DFT results

HfBr2F2 [P4/mmm]; r2SCAN+rVV10; barrier to sliding 3.25 meV/Å²; barrier to sliding, at the harder gap if there are two 3.25 meV/Å²
Sc2CCl2 [R-3m]; optB88-vdW; barrier to sliding 1.03 meV/Å²; barrier to sliding, at the harder gap if there are two 1.03 meV/Å²
TiSeS [P3m1]; rev-vdW-DF2; barrier to sliding 0.90 meV/Å²; barrier to sliding, at the harder gap if there are two 1.35 meV/Å²
boron monoselenide [R-3m]; r2SCAN+rVV10; barrier to sliding 1.79 meV/Å²; barrier to sliding, at the harder gap if there are two 1.79 meV/Å²
MgAl2Te4 [R-3m]; r2SCAN+rVV10; barrier to sliding 1.48 meV/Å²
TaSeS [P3m1]; rev-vdW-DF2; barrier to sliding 1.28 meV/Å²; barrier to sliding, at the harder gap if there are two 1.58 meV/Å²